Simulation summary

r2SCAN run on Y3Ag2Al in P4/mmm, (110) surface, 7.5 Å film finished: E_surf = 1.16 J m-2
SG4 run on La8CuSn2 in P-1, (010) surface, 19.3 Å film (remark: doubtful: it includes the strain energy of another functional's geometry) finished: E_surf = 1.00 J m-2